S-substituted amorphous Al2O3 (2.7 O/nm² replaced, initially bare surface), 1.11 nm² surface cell / r2SCAN+rVV10 (remark: a rebuilt layer, which a real surface needn't reach; from a provisional projection; one patch of a glass that a learned potential made) / mean S-Al ICOHP (added S bonded to 2 Al) -6.41 eV / mean S-Al bond order ICOBI (added S bonded to 2 Al) 0.91